Simulation summary

O6Sn5Zn (space group Pmm2, #25) was studied in GLLB-SC, where its mean electron effective mass equals 0.43 m_e.